Calculated properties

rev-vdW-DF2 predicts that BH3(ads) on Rh(100) has a zero-point energy change on adsorption of -0.07 eV, a net Bader charge on the adsorbate of -0.07 e, a work function change on adsorption (one adsorbate per 1.16 nm²) of -0.10 eV and a highest harmonic wavenumber of the adsorbate of 1616 cm-1.
RPBE on r2SCAN geometries predicts that Sc migration by the vacancy mechanism in NbC (space group Fm-3m) (on Nb's site, paired with a vacancy of Nb) (remark: the same calculation in r2SCAN missed its lab check; the ideal crystal is unstable in this method) has an activation energy of diffusion at a fixed vacancy concentration of 4.99 eV.
r2SCAN+rVV10 predicts that As-doped wurtzite Al0.67Sc0.33N (4.17% anion substitution) (stress-free, one quasi-random Al32Sc16N46As2 cell, lowest unconstrained path found for polarization reversal in 48 formula units) has a volume per cation site (at the transition state) of 24.26 Å³, a c/a ratio (at the transition state) of 1.569 and a computed band gap (at the transition state) of 2.49 eV.
r²SCAN predicts that an In atom (bonded to 6 O at 2.11 to 2.28 Å) in amorphous In-Ga-O with In:Ga = 1:2 (defect-free, quenched sample 6) (remark: such values missed their lab check, which had only other elements; a learned potential made the glass) has a quadrupole coupling C_Q of ¹¹⁵In of 183 MHz and a field-gradient asymmetry η of 0.13.
ωB97M-V//r2SCAN+rVV10 gives the ligand transfer F* + Sn(acac)2 → acac* + SnF(acac), which hands acac to a top Sc atom (originally bonded to 5 F) on ScF3(100) at its fivefold site (1.62 nm² cell) (remark: r2SCAN+rVV10 missed its lab check on barriers; a higher saddle may lie on the way; a lower path may exist; the product has a lower form; the saddle covers only a later part of the step) an overall barrier (largest rise from any state to a later one, desorption included) of 2.14 eV.
PBE0-D3(BJ) on r2SCAN+rVV10 geometries predicts that the reaction W-O + H2S → W-SH + H-O of one molecule with one W-O bond in glassy WO3 (at one 1.7 Å bond picked for a low transition state, with the attacked W bonded to 4 O, and the leaving O to 1 W) (remark: not checked against measurements; a learned potential made the glass; other bonds change too; its cells are open ones, with large voids; the search is unsure in glasses with a metal) has an energy of the molecule beside the bond before it reacts (relative to the free gas and the empty glass) of -0.77 eV.
r2SCAN+rVV10 gives a free-standing (101) slab of tetragonal (P42/nmc) ZrO2 with 6 cation layers (indexed on a 3.6 × 3.6 × 5.2 Å cell, bare, doped with 2 In for Zr and 1 O vacancy per 45 Å² cell, dopants in the second cation layer) (remark: not checked against measurements) a mean change on doping in the bond vectors of cation layer 1 (counted from the face near the dopants) of 0.52 Å, a mean change on doping in the bond vectors of cation layer 2 (counted from the face near the dopants) of 0.33 Å, a mean change on doping in the bond vectors of cation layer 3 (counted from the face near the dopants) of 0.10 Å, a mean change on doping in the bond vectors of cation layer 4 (counted from the face near the dopants) of 0.03 Å, a mean change on doping in the bond vectors of cation layer 5 (counted from the face near the dopants) of 0.02 Å and a mean change on doping in the bond vectors of cation layer 6 (counted from the face near the dopants) of 0.06 Å.
ωB97M-V/SMD//B3LYP-D4 predicts that the first transition state in the aqueous cleavage of the Si-C bond of SiF3-CH2NH2 (a cluster model of a low-k film, as made or after a plasma) by HF (3 further explicit waters, etchant at 1 mol/L, associative path; at this point: Si-O forms and H transfer) has a Si-C Wiberg bond order (bond to the leaving group) of 0.79, an intrinsic atomic orbital charge on the central Si of 2.03 e, an intrinsic atomic orbital charge on the leaving C of -0.61 e and a Si-O Wiberg bond order (forming bond) of 0.03.
rev-vdW-DF2 predicts that an ordered monolayer of the alcohol C12H26O (R-OH → RO* + H*, R = dodecyl, H* on a surface anion) on bare (100) surface of MgO (4.55 molecules per nm², 2 per cell) (remark: not checked against measurements; protons moved, so the layer isn't quite the equation's product) has a reaction energy per molecule (from the uncoated surface and the gas, negative if favourable) of -1.72 eV and a reaction energy per area (from the uncoated surface and the gas, negative if favourable) of -7.8 eV/nm².
HSE06//r2SCAN+rVV10 gives the removal of one surface atom as NH3(g) on rearranged form of bare β-Si3N4(0001), after adsorbing 2.7 HF per nm² (1.50 nm² cell) (remark: not checked against measurements; a rebuilt layer, which a real surface needn't reach; an upper bound) a removal energy (at the easiest site found, with any ligands taken from the surface) of 9.92 eV.
HSE06-D3(BJ)//r2SCAN+rVV10 predicts that the etch step (*Si)2(*SiH)Si• + FNO(g) → (*Si)2(*SiH)SiF + NO(g) (the dangling bond taking F from FNO) on Si(100)-(2×1), with one H on each dimer atom (1.18 nm² cell) (remark: this method missed its lab check on barriers; no saddle was found; other bonds change too; semilocal DFT tends to lower or remove radicals' barriers) has an overall barrier (largest rise from any state to a later one, desorption included) of 1.46 eV.
optB86b-vdW on r2SCAN geometries gives substitutional Sb on the N site in TaN (tantalum nitride) (space group P-6m2) (rich limits set by the pure elements or spontaneous vacancies, ignoring other compounds) (remark: not checked against measurements) a solution energy (Ta-rich, Sb from bulk Sb) of 8.36 eV and a solution energy (N-rich, Sb from bulk Sb) of 11.03 eV.
PBEsol + Landauer transport gives Ti substituting for Sc at the Σ3 (112)[1-10] symmetric tilt grain boundary in L12 Al3Sc (1.22 solute atoms per nm²) (remark: the same calculation in r2SCAN missed its lab check on pure metals' clean boundaries; may not be converged) a specific resistance added to the clean boundary's of 0.040 fΩ m², a specific resistance of 1.77 fΩ m², a mean electron reflection probability of 50.0 % and a Landauer conductance per area of 0.2822 ×10¹⁵ S/m².
r²SCAN gives substitutional In on the Si site in zircon-type ZrSiO4 (remark: this charge state isn't settled) a local moment on the In atom (charge +2, in its PAW sphere) of 0.00 μB.
HSE predicts that a Ga dangling bond with three N back-bonds plus an added O atom near the interface between Al2SiO5 and GaN(0001) (0.8 Å into the GaN from interface 1, the Ga face, (0001), of GaN against Al2SiO5) (remark: one site in one model; the site was built around H, so may be tight; a lower structure may be missing; the passivant also bonds to other atoms; includes a wider rearrangement of the stack; not checked against measurements) has a binding energy (positive if bound) relative to a free O atom (charge 0 before and after) of 4.79 eV, a binding energy (positive if bound) relative to a free O atom (charge -1 before and after) of 7.65 eV, a binding energy (positive if bound) relative to a free O atom (Fermi level at mid-gap of GaN) of 4.42 eV and a binding energy (positive if bound) relative to a free O atom (Fermi level at the CBM of GaN) of 7.33 eV.
RPBE//rev-vdW-DF2 predicts that the reaction Ir(C2H4)2(acac)* + O* → Ir(C2H4)2* + CH3C(O)2CHC(CH3)O* on Ir(111) precovered with 7.4 O per nm² (1.61 nm² cell, acac: acetylacetonate) (remark: only an estimate, as no saddle converged) has an activation barrier from the separately adsorbed reactants of 2.09 eV.
rev-vdW-DF2 gives the band of the O-H stretch of weakly hydrogen-bonded OH bonded to Si (the higher in wavenumber of 2 such; 2 modes per cell) at the reacting site before the step Hf-O-H* + HfCl4 → Hf-O-HfCl3* + HCl (earlier: HfCl4 binds at O-H and loses Cl as HCl, then H2O replaces the grafted group's Cl with OH, releasing HCl (three times)) on α-cristobalite SiO2(101) with 4.9 single silanols per nm² (1.6 nm² cell) (remark: such values missed their lab check in r2SCAN+rVV10) a harmonic wavenumber (intensity-weighted mean) of 3623 cm-1.
harmonic transition-state theory on RPBE//rev-vdW-DF2 gives the reaction PtF6* + B* → PtF5* + BF* on Pt(111) a log10 of the forward rate constant in s⁻¹ (200 °C, per site at unit coverages) of 9.0, a log10 of the forward rate constant in s⁻¹ (300 °C, per site at unit coverages) of 9.6, a log10 of the forward rate constant in s⁻¹ (400 °C, per site at unit coverages) of 10.1 and a log10 of the backward rate constant in s⁻¹ (300 °C, per site at unit coverages) of -15.6.
r²SCAN predicts that an O atom (bonded to 2 Ga and 1 Zn at 1.84 to 1.95 Å) in amorphous Ga-Zn-O with Ga:Zn = 1:1 (defect-free, quenched sample 4) (remark: such values missed their lab check; a learned potential made the glass) has a quadrupole coupling C_Q of ¹⁷O of 4.62 MHz and a field-gradient asymmetry η of 0.39.
HSE predicts that Ga on Li's site in ferroelectric LiTaO3 (space group R3c) (with the pure elements as reservoirs) (remark: not checked against measurements) has a formation energy with Fermi level in mid gap of 0.06 eV.
B2GP-PLYP-D3(BJ)//ωB97X-D3(BJ) gives the gas-phase dissociative ionization e⁻ + SbCl3(NMe3) → SbCl3 + NMe3⁺ + 2 e⁻ (remark: not checked against measurements) a thermochemical threshold energy at 0 K of 8.39 eV.
a mean-field microkinetic model on RPBE//rev-vdW-DF2 (worse than guessing on published processes) gives thermal ALD of CuAl on Al/Cu-terminated η2-CuAl(001) (axes b < c < a) from Cu(P(CH3)3)(acac), then AlH(CH3)2 (doses: 10 Pa for 2 s then 100 Pa for 10 s, with 5 s purges, acac: acetylacetonate) (remark: this model missed its lab check; growth from the precursor alone may be false; the model has no sink for the precursor's carbon, so any that stays limits growth; saturation is unsure, as dense layers rebuild the surface; the cycles deposit an excess of the co-reactant's metal, off the film's composition, with solid Al2O3 favoured; the co-reactant alone keeps depositing its own metal; not yet steady) a net Al growth per cycle (100 °C) of 44 atoms/nm² and a net Cu growth per cycle (100 °C) of 0.64 atoms/nm².
B3LYP-D4/C-PCM predicts that the first transition state in the aqueous cleavage of the Si-O bond of Si(OH)3-OB(OH)3⁻ (a cluster model of borosilicate glass) by OH⁻ with N(CH3)4⁺ (3 further explicit waters, etchant at 1 mol/L, its parts already together, associative path; at this point: Si-O forms and H transfer) has a Si-O distance (bond to the leaving group) of 1.610 Å, a magnitude of the imaginary frequency of 245 cm-1, a Si-O distance (forming bond) of 2.311 Å and an angle between the forming bond and the bond to the leaving group of 85 degrees.
rev-vdW-DF2//r2SCAN+rVV10 gives the ligand transfer Cl* + Ga(CH3)3 → CH3* + GaCl(CH3)2, which hands CH3 to a top Hf atom (originally bonded to 4 O and 3 Cl) on Cl-covered monoclinic HfO2(-111), 9.2 Cl atoms/nm² (1.31 nm² cell) (remark: r2SCAN+rVV10 missed its lab check on barriers; a far lower form of the product probably exists; a lower path may exist; includes the strain of a crowded layer; the saddle may be that of another motion) a reverse barrier (from the adsorbed products) of 1.06 eV.
HSE predicts that interstitial Mo in ordered In0.5Al0.5P (space group P-4m2) (remark: a lower state may be missing; this method missed its lab check) has a lowest stable charge of 0.00 e.
r²SCAN predicts that an O atom (bonded to 3 Ga; 3.94 Å from the defect) at interstitial H (charge +1; as a hydroxyl; nearest metals Ga at 2.5 Å, Ga at 2.6 Å, Ga at 2.6 Å, Ga at 3.1 Å and Ga at 3.2 Å) in a-InGaZnO (In:Ga:Zn = 1:4:1) (remark: not checked against measurements; a learned potential made the glass; without the cell's charged background, about 0.2 eV higher per unit of positive charge; with the core hole its sign may differ) has an initial-state O 1s binding-energy shift (relative to its element's mean in the defect-free film) of 0.67 eV and an initial-state O 1s binding-energy shift (relative to the same atom without the defect) of 0.11 eV.
r2SCAN with half a core hole gives an O atom (neighbours Ga at 1.87 Å (which has 4 O), Ga at 1.99 Å (5 O), In at 2.06 Å (4 O); 3.91 Å from the defect) at an O vacancy (charge 0; the missing O was bonded to 3 Ga; nearest metals Ga at 1.4 Å, Ga at 1.9 Å, Ga at 2.3 Å, In at 3.4 Å and Ga at 3.7 Å) in amorphous In-Ga-O with In:Ga = 1:1 (1 eV broadening, energy scale calibrated to ZnO's measured peak) (remark: such values missed their lab check; a learned potential made the glass) an onset of the O K-edge absorption (where the cross-section reaches 0.25 Mb) of 531.89 eV, a centroid of the O K-edge absorption (over 528 to 548 eV) of 539.24 eV, a peak energy of the O K-edge absorption (1st of 5 peaks) of 534.5 eV, a peak energy of the O K-edge absorption (2nd of 5 peaks) of 536.0 eV, a peak energy of the O K-edge absorption (3rd of 5 peaks) of 537.8 eV and a peak energy of the O K-edge absorption (4th of 5 peaks) of 540.6 eV.
HISS gives a Ga dangling bond (backed by three N) near the interface of SiO2 on the polar faces of GaN (0.7 Å into the GaN from interface 1, the Ga face, (0001), of GaN against SiO2, total charge 0, reaction: Ga• + H2S → Ga-SH + H) (remark: one path at one site in one model; the dangling bond's spin starts on another atom; a route with other bond changes is lower; the released atom ends up bonded, not free; not checked against measurements) a forward barrier of 1.76 eV and a reverse barrier of 1.11 eV.
PBEsol on r2SCAN geometries predicts that the Te knock-on in Sb2Te3 (tetradymite structure, bonded to 6 Sb, 140-atom cell at 0 K, at r2SCAN+rVV10's lattice, kicked about 3° off [0001], 48° from pointing at a bonded neighbour, on a line that passes 2.4 Å from the Sb atom 2.1 Å ahead, one trajectory after a recoil of 10.9 eV) (remark: not checked against measurements) has an energy stored in the relaxed damage of 3.28 eV.
TASK predicts that B on Si's site with added H near the interface of SiO2 on Si(001) (model 2) (8.0 Å into the Si from interface 1) (remark: one site in one model; one charge is only metastable; the passivant doesn't stay bonded at the defect; its depth differs with its charge; the same calculation in HSE06 missed its lab check) has a transition level above valence band of Si (0/-2) of 1.27 eV and a transition level above valence band of Si (-1/-2) of 1.35 eV.
r²SCAN gives an O atom (bonded to 2 In and 1 Ga; 3.98 Å from the defect) at interstitial H (charge +1; as a hydroxyl; nearest metals Zn at 2.3 Å, Ga at 2.4 Å, In at 2.6 Å, Ga at 3.0 Å and In at 3.0 Å) in a-InGaZnO (In:Ga:Zn = 3:2:1) (remark: such values missed their lab check; a learned potential made the glass) a quadrupole coupling C_Q of ¹⁷O of 5.43 MHz and a field-gradient asymmetry η of 0.31.
GGA-PBEsol gives Ca/Hf co-substituted AlN in the layered hexagonal phase, kept flat, with cation-site fractions of 8.33% and 8.33%, respectively (clamped to the wurtzite phase's (0001) plane at -3% biaxial strain, one quasi-random Al40Ca4Hf4N48 cell) (remark: not checked against measurements) an energy relative to the wurtzite film of 551.7 meV per formula unit.